| formula | symmetry | system | theory | vacuum work function [eV] |
|---|---|---|---|---|
| VRh2 | - | (100)-oriented slab, approximately 10 Å thick, with Cu on the outermost Rh sites | AM05 | 4.3 |
| (0 1 0)-oriented La4AuBr5 surface | C2/m | film thickness 8.1 Å | r²SCAN+SOC | 2.9 |